Calculated properties

Compound & Space group & System & Functional & Remark & Result \\
\hline
the aqueous cleavage of the Si-N bond of Si(NH2)2(OH)-N(SiH3)2 (a cluster model of silicon nitride) by H3PO4 with H3O⁺ & - & 3 further explicit waters, etchant at 1 mol/L, its parts already together, associative path & PBE0-D3(BJ)/SMD//B3LYP-D4 & this method missed its lab check; the change with temperature is unreliable; probably overstates the barrier, as another protonated group would leave first; ωB97M-V's Si-N barriers are far below those from measured etch rates & log10 of the Eyring rate per bond in s⁻¹ (80 °C, 1 mol/L of preassociated etchant) 6.8; log10 of the Eyring rate per bond in s⁻¹ (160 °C, 1 mol/L of preassociated etchant) 7.8 \\
homogeneous gas-phase protolytic reaction between WCl$_{2}$F$_{4}$ and HCl producing WCl$_{3}$F$_{3}$ and HF & - & - & CCSD(T)//ωB97X-D3(BJ) & the same calculation in ωB97M-V missed its lab check on transition metals' reaction enthalpies & reaction enthalpy at 298 K 32.0 kJ/mol \\
gas-phase dissociation WO2(NEt2)2 → WO2(NEt2) + NEt2 & - & - & PBE0-D3(BJ)//ωB97X-D3(BJ) & not checked against measurements & bond dissociation energy at 0 K 3.80 eV \\
Al interstitial in a-Hf$_{2}$Si$_{2}$O$_{5}$N$_{2}$ & - & q = +1 e, averaged over the simulation cells & r2SCAN+rVV10 on r2SCAN geometries & not checked against measurements; a learned potential made the glass; a lower path may be missing; charge or spin leaves the guest in some cells & barrier to migrate 10 Å from its lowest site 3.71 eV \\
C & Fd-3m & Ni on C's site, charge 0, spin 1, about C3v symmetry, nucleus: C with 3 C at 1.49 to 1.52 Å and 1 Ni at 1.76 Å, 1.76 Å from the atom with the most spin, mean of 3 alike & PBEsol on HSE06 geometries & - & isotropic ¹³C hyperfine coupling a 14.1 MHz; axial ¹³C hyperfine coupling b (A∥ = a + 2b) 15.4 MHz; net spin on the atom (in its Voronoi cell) 0.249 electrons \\
O-vacancy defect near the interface between GeO$_{2}$ and Ge(111) & - & site in the amorphous GeO$_{2}$ film, 3.0 Å off interface 1, CN = 2 (Ge) & TASK & one site in one model; one charge is only metastable; the same calculation in HSE06 missed its lab check & transition level above valence band of Ge (+1/0) -2.25 eV \\
reaction Al(CH3CH(CH2)CH3)2(hfac)* → Al(CH3CH(CH2)CH3)(hfac)* + CH3CH(CH2)CH3* on Al/Cu-terminated θ-CuAl2(101) & - & hfac: hexafluoroacetylacetonate & RPBE//rev-vdW-DF2 & the surface itself rearranges; the barrier may be far too high, as the top wasn't joined to the reactant; no saddle, as the path falls straight to the products; further bonds break past the saddle; the reactant is unbound in this method, so this means little & energy of the proposed path's top above the adsorbed reactant 0.33 eV \\
amorphous ternary oxide containing indium and gallium in a mole ratio of 1 to 5 & - & O atom (bonded to 1 In and 2 Ga; 3.34 Å from the defect) at an O vacancy holding two H (charge +2; as one H on metal and a hydroxyl; the missing O was bonded to 3 Ga; nearest metals Ga at 1.9 Å, Ga at 2.2 Å, Ga at 2.3 Å, In at 3.5 Å and Ga at 3.7 Å) & LAK on r2SCAN geometries & such values missed their lab check; a learned potential made the glass & quadrupole coupling C_Q of ¹⁷O 3.50 MHz \\